SiH₂Cl₂ over Pt(111) partly covered by a (2×2) O adlayer of one-quarter monolayer in fcc threefold hollows, coverage 0.94 per nm², intact by rev-vdW-DF2 (remark: at best metastable, as a reacted form is lower in r2SCAN+rVV10) → shortest bond from adsorbate H to surface Pt 1.83 Å